Formula  Symmetry  Functional  Volume [A^3/atom]
Ge₆SSeTe₄  #156  rVV10  27